Calculated properties

Calculations on a Zn atom (bonded to 4 O; 3.72 Å from the defect) at an O vacancy (charge 0; the missing O was bonded to 1 Ga and 2 Zn; nearest metals Ga at 1.6 Å, Zn at 1.7 Å, Zn at 2.1 Å, Zn at 2.9 Å and Ga at 3.0 Å) in amorphous InGaZnO4 of low density (5.24 g/cm³) with HSE06 on r²SCAN geometries (remark: such values missed their lab check; a learned potential made the glass; includes a lasting rearrangement of the glass) yield a quadrupole coupling C_Q of ⁶⁷Zn of 24.4 MHz.